Computed values

TM run on SrScCuSeTe2 in #63, (110) surface plane, 4.0 Å film finished: electron affinity (EA) = 3.9 eV
r2SCAN run on Pt4NiCu5 in C2/m finished: total magnetic moment per atom = 0.1 μB per atom
PBEsol run on HfSn3O8 in P2 finished: heat of formation = -2.2 eV atom⁻¹
PBEsol run on TaZn3 in P63/mmc (remark: without LO-TO splitting) finished: highest Γ-point phonon frequency = 237 cm⁻¹
r2SCAN run on La8P3NTe4 in #166, La_{i}⁰, 32-atom cell finished: density of states N(E) averaged over approximately E_F ± 0.4 eV = 0.397 states/eV per atom
DD-RSH-CAM run on Mg2CdHgTe4 in Amm2 finished: calculated widest band gap in the vicinity of the Fermi level = 1.904 eV, calculated ε(lowest unoccupied) − ε(highest occupied) = 1.904 eV
rev-vdW-DF2 run on BaNb7O9 in #123 finished: density of states N(E) averaged over approximately E_F ± 0.4 eV = 0.293 states/eV per atom
r2SCAN run on BaAuSn, thin film exposing the (11-20) face, about 12 Å thick, with Si for the outermost Sn finished: workfunction = 3.1 eV
r2SCAN run on Cr2Ir in #227, Va_{Ir}⁰, 24-atom cell finished: density of states N(E) averaged over approximately E_F ± 0.4 eV = 0.757 states/eV per atom
HSE06 run on Sr4MoAlO8 in #65, Mo_{i}⁰, 28-atom cell finished: density of states N(E) averaged over approximately E_F ± 0.4 eV = 0.003 states/eV per atom, net magnetic moment of the simulation cell (spin only) = 8 Bohr magnetons
WC run on Ta2Si in I4/mcm, Pt substituting for Si, 1 in 8 finished: density of states N(E) averaged over approximately E_F ± 0.4 eV = 0.597 states/eV per atom
PBEsol run on Fe3B2 in #127 finished: lattice constant a = 5.428 Å, c-axis lattice parameter = 2.837 Å, mass density = 7.516 g/cm^3, mean nearest-neighbor separation = 2.028 Å, minimum nearest-neighbour distance = 1.853 Å